Relaxed structures from a DFT study of the reaction Si-O-H* + GaMe3 → Si-O-GaMe2* + CH4 (next cycle's ligand exchange; following O-H* + SiCl4 → O-SiCl3* + HCl and then O-SiCl3* + H2O → O-SiCl2(OH)* + HCl and then O-SiCl2(OH)* + H2O → O-SiCl(OH)2* + HCl and then O-SiCl(OH)2* + H2O → O-Si(OH)3* + HCl; the grafted Si is bonded to one O of the surface) on α-cristobalite SiO2(101) with 4.9 single silanols per nm²

They can include metastable forms, forms that only their symmetry keeps from distorting, and reference structures, such as a clean host or a free molecule. Many lattices were held, and may come from another functional. Learned potentials proposed many of the starting structures, and made any amorphous part.

A slab (2 C, 1 Ga, 23 H, 67 O and 33 Si atoms), relaxed in r2SCAN+rVV10 with the first 40 atoms held:
126
Lattice="12.8567 0 0 -2.0524 12.6918 0 0 0 27.5" pbc="T T F"
H 7.08 2.814 6
H 3.353 5.987 6
H -0.375 9.16 6
H 8.755 12.333 6
H 1.73 0.184 6.474
H 10.859 3.357 6.474
H 7.132 6.53 6.474
H 3.405 9.703 6.474
O 5.86 1.102 7.332
O 2.133 4.275 7.332
O 11.262 7.448 7.332
O 7.535 10.621 7.332
Si 6.589 2.542 7.355
Si 2.862 5.715 7.355
Si -0.866 8.888 7.355
Si 8.264 12.061 7.355
Si 2.254 0.294 7.843
O 9.266 0.518 7.774
Si 11.383 3.467 7.843
O 5.539 3.691 7.774
Si 7.656 6.64 7.843
O 1.812 6.864 7.774
Si 3.929 9.813 7.843
O 10.942 10.037 7.774
O 0 2.816 7.898
O 9.129 5.989 7.898
O 5.402 9.162 7.898
O 1.675 12.335 7.898
Si 5.232 0.017 8.345
O 2.383 1.84 8.29
Si 1.505 3.19 8.345
O 11.512 5.013 8.29
Si 10.634 6.363 8.345
O 7.785 8.186 8.29
Si 6.907 9.536 8.345
O 4.058 11.358 8.29
O 7.806 2.577 8.414
O 4.078 5.75 8.414
O 0.351 8.923 8.414
O 9.48 12.096 8.414
Si 9.105 1.72 8.849
Si 5.383 4.897 8.849
Si 10.773 11.235 8.848
O 10.411 2.671 8.868
O 6.682 5.854 8.863
Si 1.65 8.065 8.855
O 2.952 9.023 8.866
O -0.774 12.186 8.87
O 1.544 3.797 9.842
O 10.687 7.019 9.816
O 6.956 10.206 9.81
O 5.201 0.605 9.855
O 8.882 1.15 10.344
O 10.512 10.632 10.32
O 5.235 4.337 10.355
O 1.477 7.476 10.351
O 9.345 5.271 11.215
O 5.509 8.514 11.171
Si 0.948 3.559 11.322
Si 10.059 6.723 11.265
Si 6.312 9.915 11.25
Si 4.638 0.433 11.36
O 0.2 2.128 11.362
O 1.781 11.732 11.504
O -0.097 4.751 11.649
O 8.987 7.875 11.624
O 5.28 11.099 11.632
O 3.682 1.672 11.745
Si 9.483 1.315 11.84
Si 11.083 10.773 11.826
O 10.948 0.664 11.924
Si 5.778 4.58 11.864
Si 1.989 7.677 11.876
O -0.302 10.117 11.885
O 7.24 3.937 12.086
O 3.473 7.07 12.081
O 5.907 6.15 12.231
O -1.609 12.323 12.244
O 9.604 2.864 12.275
Si 5.008 7.486 12.326
O 2.1 9.24 12.265
O 5.9 0.48 12.382
Si 12.464 1.009 12.377
O 2.126 3.65 12.427
Si 8.794 4.259 12.362
O 11.23 6.776 12.38
O 7.476 9.908 12.37
Si 1.161 10.549 12.424
Si 5.132 12.272 12.724
O 8.49 0.509 12.838
Si 3.474 2.854 12.844
Si -0.32 5.904 12.765
O 0.967 6.88 12.847
Si 8.777 9.022 12.75
O 10.073 9.987 12.822
O 4.739 3.856 12.851
O 9.008 4.958 13.819
O 5.197 8.227 13.774
O 12.547 1.568 13.894
O 1.095 10.948 13.97
H 6.092 8.177 14.145
H 9.908 4.911 14.175
O -0.701 5.235 14.202
O 8.396 8.332 14.176
H 4.858 10.582 14.206
O 4.87 11.552 14.194
O 3.268 2.302 14.346
H 8.754 7.453 14.349
H 0.156 0.974 14.512
H -0.206 4.458 14.484
H 3.909 1.632 14.712
H 6.767 2.053 14.823
H 2.075 1.126 14.931
O 1.764 0.233 15.187
O 4.382 0.148 15.327
Si 1.003 11.923 15.278
H 8.154 1.421 15.731
C 7.07 1.555 15.75
Ga 4.078 12.554 15.95
H 1.083 10.071 16.531
H 6.824 2.224 16.579
H 3.818 10.11 16.617
O 0.766 10.975 16.575
C 4.17 11.009 17.134
H 5.19 10.825 17.479
H 3.531 11.157 18.008

A slab (2 C, 1 Ga, 23 H, 67 O and 33 Si atoms), relaxed in r2SCAN+rVV10 with the first 40 atoms held:
126
Lattice="12.8567 0 0 -2.0524 12.6918 0 0 0 27.5" pbc="T T F"
H 7.08 2.814 6
H 3.353 5.987 6
H -0.375 9.16 6
H 8.755 12.333 6
H 1.73 0.184 6.474
H 10.859 3.357 6.474
H 7.132 6.53 6.474
H 3.405 9.703 6.474
O 5.86 1.102 7.332
O 2.133 4.275 7.332
O 11.262 7.448 7.332
O 7.535 10.621 7.332
Si 6.589 2.542 7.355
Si 2.862 5.715 7.355
Si -0.866 8.888 7.355
Si 8.264 12.061 7.355
Si 2.254 0.294 7.843
O 9.266 0.518 7.774
Si 11.383 3.467 7.843
O 5.539 3.691 7.774
Si 7.656 6.64 7.843
O 1.812 6.864 7.774
Si 3.929 9.813 7.843
O 10.942 10.037 7.774
O 0 2.816 7.898
O 9.129 5.989 7.898
O 5.402 9.162 7.898
O 1.675 12.335 7.898
Si 5.232 0.017 8.345
O 2.383 1.84 8.29
Si 1.505 3.19 8.345
O 11.512 5.013 8.29
Si 10.634 6.363 8.345
O 7.785 8.186 8.29
Si 6.907 9.536 8.345
O 4.058 11.358 8.29
O 7.806 2.577 8.414
O 4.078 5.75 8.414
O 0.351 8.923 8.414
O 9.48 12.096 8.414
Si 10.772 11.235 8.846
Si 9.109 1.72 8.851
O 10.41 2.675 8.867
Si 5.381 4.895 8.852
O 6.682 5.852 8.864
Si 1.651 8.065 8.854
O 2.953 9.024 8.867
O -0.774 12.184 8.871
O 5.209 0.631 9.843
O 1.538 3.808 9.833
O 10.69 7.011 9.819
O 6.938 10.196 9.819
O 10.49 10.629 10.313
O 8.931 1.149 10.354
O 5.218 4.331 10.356
O 1.475 7.483 10.353
O 9.32 5.265 11.205
O 5.525 8.484 11.198
Si 4.619 0.422 11.333
O 0.201 2.116 11.336
Si 0.942 3.555 11.31
Si 10.049 6.709 11.261
Si 6.311 9.895 11.267
O 1.788 11.697 11.399
O -0.114 4.739 11.64
O 8.982 7.868 11.614
O 3.637 1.629 11.741
O 5.272 11.066 11.673
O -0.31 10.098 11.843
Si 11.077 10.763 11.811
Si 9.492 1.324 11.866
Si 5.745 4.543 11.876
Si 1.977 7.676 11.882
O 10.962 0.697 12.04
O 7.219 3.918 12.082
O 3.459 7.072 12.094
O -1.596 12.311 12.225
O 9.588 2.875 12.3
O 5.87 6.109 12.265
Si 4.998 7.463 12.35
O 2.083 9.237 12.285
O 5.869 0.453 12.369
Si 12.51 1.013 12.396
O 2.125 3.657 12.401
Si 8.766 4.263 12.359
O 11.209 6.75 12.389
O 7.485 9.9 12.377
Si 1.152 10.557 12.357
Si 8.784 9.008 12.748
Si 5.113 12.271 12.729
O 8.47 0.511 12.827
Si -0.331 5.886 12.761
O 0.947 6.876 12.842
O 10.08 9.976 12.82
Si 3.43 2.806 12.855
O 4.723 3.783 12.853
O 8.972 4.988 13.809
O 5.188 8.198 13.799
O -0.144 1.564 13.905
O 1.059 11.074 13.866
H 9.868 4.928 14.172
O -0.69 5.211 14.201
H 6.082 8.154 14.167
O 8.429 8.3 14.173
O 4.841 11.618 14.23
O 3.138 2.261 14.329
H 8.72 7.386 14.282
H 4.833 10.651 14.299
H 0.542 1.097 14.415
H 6.515 2.176 14.472
H -0.19 4.429 14.462
H 3.693 1.56 14.749
Si 1.091 11.772 15.323
O 4.322 0.152 15.437
C 6.89 1.831 15.439
H 7.982 1.813 15.404
O -0.394 12.483 15.459
Ga 6.147 0.093 15.91
H 6.587 2.568 16.189
H 1.449 0.092 16.348
H 0.763 9.847 16.424
O 1.298 10.641 16.482
H 4.029 10.496 17.018
C 4.451 11.465 17.294
H 5.524 11.356 17.467
H 3.981 11.767 18.234

A slab (2 C, 1 Ga, 23 H, 67 O and 33 Si atoms), relaxed in r2SCAN+rVV10 with the first 40 atoms held:
126
Lattice="12.8567 0 0 -2.0524 12.6918 0 0 0 27.5" pbc="T T F"
H 7.08 2.814 6
H 3.353 5.987 6
H -0.375 9.16 6
H 8.755 12.333 6
H 1.73 0.184 6.474
H 10.859 3.357 6.474
H 7.132 6.53 6.474
H 3.405 9.703 6.474
O 5.86 1.102 7.332
O 2.133 4.275 7.332
O 11.262 7.448 7.332
O 7.535 10.621 7.332
Si 6.589 2.542 7.355
Si 2.862 5.715 7.355
Si -0.866 8.888 7.355
Si 8.264 12.061 7.355
Si 2.254 0.294 7.843
O 9.266 0.518 7.774
Si 11.383 3.467 7.843
O 5.539 3.691 7.774
Si 7.656 6.64 7.843
O 1.812 6.864 7.774
Si 3.929 9.813 7.843
O 10.942 10.037 7.774
O 0 2.816 7.898
O 9.129 5.989 7.898
O 5.402 9.162 7.898
O 1.675 12.335 7.898
Si 5.232 0.017 8.345
O 2.383 1.84 8.29
Si 1.505 3.19 8.345
O 11.512 5.013 8.29
Si 10.634 6.363 8.345
O 7.785 8.186 8.29
Si 6.907 9.536 8.345
O 4.058 11.358 8.29
O 7.806 2.577 8.414
O 4.078 5.75 8.414
O 0.351 8.923 8.414
O 9.48 12.096 8.414
Si 9.105 1.719 8.848
Si 5.383 4.896 8.85
Si 10.774 11.235 8.848
O 10.41 2.671 8.868
O 6.682 5.854 8.864
Si 1.651 8.065 8.855
O 2.953 9.024 8.866
O -0.774 12.187 8.87
O 5.209 0.621 9.848
O 1.541 3.792 9.844
O 10.681 7.015 9.818
O 6.95 10.205 9.811
O 8.883 1.142 10.34
O 10.516 10.629 10.32
O 5.233 4.333 10.355
O 1.478 7.479 10.352
O 9.343 5.267 11.225
O 5.525 8.494 11.172
Si 4.63 0.421 11.344
Si 0.942 3.558 11.324
Si 10.057 6.719 11.27
Si 6.311 9.904 11.252
O 0.184 2.131 11.368
O 1.782 11.712 11.439
O 8.986 7.872 11.636
O 5.267 11.076 11.643
O 3.662 1.647 11.745
O -0.096 4.755 11.65
Si 9.478 1.304 11.837
Si 11.088 10.772 11.825
O 10.943 0.649 11.932
Si 5.776 4.564 11.866
Si 1.992 7.679 11.878
O -0.299 10.113 11.893
O 7.24 3.924 12.087
O 3.475 7.068 12.08
O 5.899 6.131 12.246
O -1.604 12.324 12.238
O 9.603 2.852 12.272
Si 5.012 7.475 12.331
O 2.104 9.241 12.267
O 5.88 0.457 12.381
Si 12.459 1.003 12.378
O 2.123 3.64 12.427
Si 8.793 4.247 12.366
O 11.229 6.775 12.383
O 7.477 9.91 12.369
Si 1.172 10.555 12.4
Si 5.12 12.259 12.724
O 8.477 0.499 12.828
Si 3.465 2.834 12.842
O 4.74 3.824 12.846
Si -0.318 5.907 12.768
O 0.97 6.881 12.846
Si 8.778 9.027 12.753
O 10.075 9.991 12.822
O 9.007 4.931 13.829
O 5.201 8.221 13.775
O 12.548 1.549 13.9
O 1.137 11.026 13.924
H 6.095 8.175 14.147
H 9.909 4.889 14.179
O -0.699 5.239 14.205
O 8.394 8.356 14.187
H 4.827 10.593 14.235
O 4.863 11.562 14.207
O 3.253 2.286 14.344
H 8.791 7.503 14.397
H 0.148 0.946 14.513
H -0.172 4.493 14.51
H 3.901 1.631 14.726
H 6.71 2.094 14.672
H 2.056 1.107 14.971
O 1.77 0.212 15.244
Si 1.033 11.918 15.276
O 4.387 0.171 15.391
H 8.133 1.569 15.591
C 7.046 1.66 15.619
Ga 4.119 12.64 15.939
H 6.783 2.365 16.413
O 0.858 10.812 16.455
H 3.732 10.31 16.883
C 4.309 11.179 17.212
H 5.357 10.889 17.324
H 0.6 11.141 17.319
H 3.934 11.47 18.197

A slab (2 C, 1 Ga, 23 H, 67 O and 33 Si atoms), relaxed in r2SCAN+rVV10 with the first 40 atoms held:
126
Lattice="12.8567 0 0 -2.0524 12.6918 0 0 0 27.5" pbc="T T F"
H 7.08 2.814 6
H 3.353 5.987 6
H -0.375 9.16 6
H 8.755 12.333 6
H 1.73 0.184 6.474
H 10.859 3.357 6.474
H 7.132 6.53 6.474
H 3.405 9.703 6.474
O 5.86 1.102 7.332
O 2.133 4.275 7.332
O 11.262 7.448 7.332
O 7.535 10.621 7.332
Si 6.589 2.542 7.355
Si 2.862 5.715 7.355
Si -0.866 8.888 7.355
Si 8.264 12.061 7.355
Si 2.254 0.294 7.843
O 9.266 0.518 7.774
Si 11.383 3.467 7.843
O 5.539 3.691 7.774
Si 7.656 6.64 7.843
O 1.812 6.864 7.774
Si 3.929 9.813 7.843
O 10.942 10.037 7.774
O 0 2.816 7.898
O 9.129 5.989 7.898
O 5.402 9.162 7.898
O 1.675 12.335 7.898
Si 5.232 0.017 8.345
O 2.383 1.84 8.29
Si 1.505 3.19 8.345
O 11.512 5.013 8.29
Si 10.634 6.363 8.345
O 7.785 8.186 8.29
Si 6.907 9.536 8.345
O 4.058 11.358 8.29
O 7.806 2.577 8.414
O 4.078 5.75 8.414
O 0.351 8.923 8.414
O 9.48 12.096 8.414
Si 5.383 4.895 8.846
Si 10.774 11.239 8.84
Si 9.104 1.717 8.851
O 10.409 2.672 8.866
O 6.681 5.854 8.864
Si 1.652 8.064 8.853
O 2.952 9.025 8.867
O -0.773 12.187 8.87
O 5.222 0.625 9.845
O 1.549 3.798 9.842
O 10.668 7.013 9.824
O 6.94 10.201 9.815
O 8.899 1.124 10.338
O 5.227 4.314 10.342
O 1.488 7.466 10.348
O 10.511 10.64 10.312
O 5.496 8.534 11.208
Si 4.652 0.449 11.344
Si 0.94 3.573 11.318
O 9.325 5.305 11.268
Si 10.053 6.747 11.289
Si 6.301 9.936 11.266
O 0.159 2.16 11.356
O 1.795 11.743 11.452
O -0.077 4.787 11.642
O 3.671 1.676 11.715
O 9.011 7.921 11.667
O 5.287 11.129 11.657
Si 9.483 1.305 11.839
Si 5.783 4.56 11.844
Si 11.107 10.807 11.8
Si 2.009 7.681 11.868
O -0.287 10.128 11.85
O 10.949 0.646 11.96
O 7.238 3.902 12.064
O 3.483 7.063 12.095
O 9.626 2.866 12.221
O 5.921 6.133 12.182
O 2.121 9.25 12.229
O -1.568 12.359 12.205
Si 5.027 7.466 12.336
O 5.882 0.5 12.394
Si 12.469 1.022 12.372
O 2.113 3.638 12.434
Si 8.785 4.238 12.37
O 11.241 6.795 12.39
O 7.474 9.923 12.378
Si 1.184 10.56 12.367
O 8.475 0.538 12.847
Si 3.473 2.851 12.82
O 4.733 3.856 12.839
Si -0.306 5.926 12.767
Si 8.8 9.09 12.772
O 10.1 10.053 12.819
Si 5.114 12.288 12.773
O 0.971 6.92 12.856
O 5.237 8.135 13.809
O 12.599 1.577 13.889
O 8.958 4.849 13.862
O 1.114 10.957 13.916
H 9.858 4.875 14.212
O -0.653 5.245 14.208
H 6.118 8.036 14.197
O 8.456 8.488 14.241
O 4.781 11.637 14.235
O 3.276 2.277 14.322
H -0.188 4.434 14.441
H -1.322 8.64 14.445
H 5.051 10.724 14.385
H 0.184 0.977 14.513
H 3.974 1.697 14.697
H 9.167 8.062 14.732
H 2.147 1.076 14.935
H 3.209 12.349 15.139
H 3.008 8.403 15.204
O 1.833 0.205 15.256
Si 1.015 11.828 15.313
O 4.417 0.073 15.386
C -1.178 8.491 15.521
H 2.214 6.942 15.815
H 11.482 7.443 15.757
Ga 0.664 8.972 15.937
C 2.346 8.012 15.983
H 10.992 9.148 16.058
O 0.832 10.735 16.454
H 2.837 8.171 16.946
